DFT results

4H-SiC, silicon vacancy, 4H polytype, charge -3, spin 1/2, on the quasi-cubic site of Si, about Cs symmetry, nucleus: C with 4 Si at 1.88 to 1.91 Å, 2.91 Å from the atom with the most spin, mean of 2 alike | r2SCAN on HSE06 geometries (remark: in a test radical the isotropic part was over 25% off the all-electron value) | ¹³C Fermi contact term a 18.4 MHz | anisotropic ¹³C HFC A_aniso (A∥ = A_iso + 2A_aniso) 4.63 MHz
C (#227), arsenic–vacancy pair, charge +1, spin 1, about D3d symmetry, nucleus: C with 3 C at 1.51 to 1.54 Å and 1 As at 2.02 Å, with the most spin, mean of 6 alike | hybrid DFT (HSE06) | ¹³C Fermi contact term a 29.8 MHz | anisotropic ¹³C HFC A_aniso (A∥ = A_iso + 2A_aniso) 11.8 MHz | integrated spin magnetization in the atom's Voronoi volume 0.201 electrons | PAW-sphere s spin population of the atom 0.012 electrons | PAW-sphere p spin population of the atom 0.129 electrons